Calculated properties

compound & space group & system & method & remark & result \\
\hline
Rh4ZrY3 & P4/mmm, tetragonal & -2% biaxial strain parallel to (001) & MS-B86bl & doubtful: the k-mesh, or the interpolation on it, may be too coarse & electronic DOS in a window of about ±0.2 eV centered on the Fermi energy 0.462 states/eV per atom \\
Ag3Nb & P4/nmm, tetragonal & -1.5% uniaxial deformation along [001], cell otherwise fixed & HSE06 & - & electronic DOS in a window of about ±0.2 eV centered on the Fermi energy 0.370 states/eV per atom \\
Cu2Pt3Mo & P4/mmm, tetragonal & - & HSE06 & - & electronic DOS in a window of about ±0.2 eV centered on the Fermi energy 0.421 states/eV per atom \\
TiNbMo2O6 & R3 & on the lattice of TiVMo2O6 & r²SCAN-L & - & electronic DOS in a window of about ±0.2 eV centered on the Fermi energy 0.291 states/eV per atom; degree of spin polarisation around E_F -59.27 %; largest local magnetic moment (spin contribution) 1.660 μ_B \\
HfZrNbN3 & P3m1 & - & PBEsol & - & electronic DOS in a window of about ±0.2 eV centered on the Fermi energy 0.342 states/eV per atom \\
InWOCl4 & C2/m, monoclinic & in the WInOBr4 lattice & r²SCAN+rVV10 & doubtful: the average over energy may be far from the value at the Fermi level itself, and can even change the other way & electronic DOS in a window of about ±0.2 eV centered on the Fermi energy 0.843 states/eV per atom \\
AuSbSe & C2/m & at 6 GPa & BEEF-vdW & - & electronic DOS in a window of about ±0.2 eV centered on the Fermi energy 0.289 states/eV per atom \\
CuAgCl6 & R-3, rhombohedral & under 4.5 GPa & PBEsol+U & - & electronic DOS in a window of about ±0.2 eV centered on the Fermi energy 0.974 states/eV per atom \\
ZnInPO & Pmc21 & -0.75% uniaxial strain along [100] & PBEsol & - & electronic DOS in a window of about ±0.2 eV centered on the Fermi energy 0.086 states/eV per atom; E(ε) − E(0) 0.301 meV atom⁻¹; axial stress under uniaxial loading (tensile positive) -0.679 GPa \\
AlTi5ZrAs2 & Amm2, orthorhombic & - & r²SCAN+SOC & - & electronic DOS in a window of about ±0.2 eV centered on the Fermi energy 0.402 states/eV per atom \\
Pu4SeS3 & Pm-3m, cubic & +2.4% biaxial strain parallel to (001) & HSE06 & - & electronic DOS in a window of about ±0.2 eV centered on the Fermi energy 0.360 states/eV per atom; degree of spin polarisation around E_F 59.62 %; largest local magnetic moment (spin contribution) 5.155 μ_B \\
TiSiGe & Fdd2 & +2% uniaxial strain along [100] & LDA & - & electronic DOS in a window of about ±0.2 eV centered on the Fermi energy 0.343 states/eV per atom; axial stress under uniaxial loading (tensile positive) 4.875 GPa \\
CoSc2Mg2 & I4/mmm, tetragonal & under 8 GPa & PBEsol+SOC & doubtful: the k-mesh, or the interpolation on it, may be too coarse & electronic DOS in a window of about ±0.2 eV centered on the Fermi energy 0.532 states/eV per atom; largest local magnetic moment (spin contribution) 0.573 μ_B \\
Ni3Au & I4/mmm & - & HSE06 & doubtful: the run may have ended in a false, metastable or unconverged electronic or spin state & electronic DOS in a window of about ±0.2 eV centered on the Fermi energy 0.373 states/eV per atom; degree of spin polarisation around E_F -43.65 %; largest local magnetic moment (spin contribution) 1.028 μ_B \\
V3W5 & Im-3m & +1.2% uniaxial strain along [111] & r2SCAN & - & electronic DOS in a window of about ±0.2 eV centered on the Fermi energy 0.563 states/eV per atom; axial stress under uniaxial loading (tensile positive) 2.738 GPa \\
Au5Ta & P4/mmm, tetragonal & +1.5% uniaxial deformation along [100], cell otherwise fixed & OFR2 & - & electronic DOS in a window of about ±0.2 eV centered on the Fermi energy 0.444 states/eV per atom; E(ε) − E(0) 2.569 meV atom⁻¹; axial stress under uniaxial loading (tensile positive) 3.274 GPa \\